Simulation summary

Q: What does MS0 give for Pb_Mo in B2 Mo0.5W0.5 (with 12.5% lead)?
A: The density of states within about 0.4 eV of the Fermi energy is 0.510 states/eV per atom.

Task: estimate the DFT-r2SCAN result for a (001)-oriented surface of Ca-Ru-Sn compound CaRu4Sn6 (#121) (14.7 Å slab).
Answer: density of states within about 0.2 eV of the Fermi energy 0.677 states/eV per atom

Q: What does vdW-DF-cx give for the Fe-Co-Ni compound Fe2Co2Ni (#107)?
A: The computed band gap is 0.0 eV.

Task: estimate the DFT-PBEsol result for Bi_Mg (site 2 of 2) in TiMgSiO5 (#1) (1 of 4 replaced).
Answer: total spin moment ms of the cell 1 μB and maximum local spin moment 0.360 μB

Task: estimate the SOGGA result for Va_Ba⁰ (site 1 of 2) in barium ruthenium aluminum oxide Ba2RuAlO6 (#166) (40 atoms per supercell) (remark: not the ground state; doubtful: the moment doesn't fit the electron count, so bands are partly filled on this k-mesh).
Answer: total spin moment ms of the cell 0.725 μB and maximum local spin moment 1.541 μB

Task: estimate the DFT-PBEsol result for the (101) surface of Y5Sc4Rh4 (I4/m) (3.9 Å film).
Answer: computed band gap 0.0 eV

Task: estimate the DFT-HSE06 result for Va_Y⁰ in a sheet of yttrium bromide (32-atom cell, Br-rich growth conditions) (remark: doubtful: it includes the strain energy of another functional's geometry).
Answer: ΔEf 2.5 eV

Q: What does rev-vdW-DF2 give for a (10-10)-oriented slab of magnesium lanthanum palladium germanide MgLaPd2Ge2 (around 8 Å in thickness, indices relative to the ordered structure's axes, outermost Pd exchanged for Pt)?
A: The density of states within about 0.2 eV of the Fermi energy is 0.436 states/eV per atom.